Computed values

transition-state theory on ωB97M-V//r2SCAN+rVV10 run on Si(001)-(2×1):H surface, apart from the reacting sites, reaction SnH3* → SnH* + H2(g) (elimination from an adsorbed fragment; the group's H leaves with one of its own H atoms) at the two atoms of one dimer (Si-SnH3 and Si-H), 2.36 nm² surface cell (remark: not checked against measurements; a higher saddle may lie on the way; a lower path may exist; the surface rearranged as it relaxed) finished: lg(k/s⁻¹) at 400 °C = 1.5, lg(k/s⁻¹) at 600 °C = 4.1, lg(k/s⁻¹) at 800 °C = 5.8, lg(k/s⁻¹) at 1000 °C = 6.9